cubic AgInMgPt in F-43m by r2SCAN => formation energy -0.49 eV atom⁻¹
BaSb2O6 in P-31m by r2SCAN => ratio of bulk modulus to shear modulus 2.21, speed of sound (longitudinal) 5.28 km/s, transverse speed of sound 2.80 km/s, vm 3.13 km/s, Debye temperature TD 371 K, theoretical minimum κL 0.96 W/m-K
SrNiIn6 in P4/mmm by r2SCAN => Ni quadrupolar coupling magnitude 4.39 MHz, highest Ni NQR frequency 2.20 MHz
orthorhombic Cl2DyGdS2 in Pmm2 by r²SCAN+rVV10 shifted to the HSE06 gap (remark: 4f levels left out) => absorption threshold for vertical transitions at α = 1 μm⁻¹ 3.91 eV, calculated absorption edge offset above Eg 0.12 eV, absorption threshold for vertical transitions at α = 10 μm⁻¹ 4.25 eV, absorption coefficient at 589 nm from direct transitions 0.00 per μm, maximum theoretical PV efficiency for a 0.5-micrometer-thick absorber (direct absorption only) 0.1 %
orthorhombic Ca2Nb2O7 (calcium pyroniobate) in Cmc2_1 by r2SCAN => electron effective mass along [100] 0.73 m_e, me* along c 4.5 m_e, electron effective mass me* along the b direction 15 m_e
triclinic Nb2TaTi4 in P-1 by r2SCAN => bare plasma frequency ωpl 3.59 eV, root-mean-square Fermi velocity 2.44 ×10⁵ m/s, ρ·λ 10.3 ×10⁻¹⁶ Ω m², lowest free-carrier plasma energy 3.38 eV, maximum plasma energy ħω_p 3.78 eV, ρλ along the most favorable axis 9.60 ×10⁻¹⁶ Ω m²
hexagonal Ge2In3MnY3 in P-62m by r2SCAN => Ge quadrupolar coupling magnitude 46.1 MHz, highest Ge NQR frequency 7.68 MHz
monoclinic IrNiTa in C2/m by r2SCAN => Bader volume averaged over Ta sites 12.2 Å3, Bader volume averaged over Ni sites 11.8 Å3, Bader volume averaged over Ir sites 18.8 Å3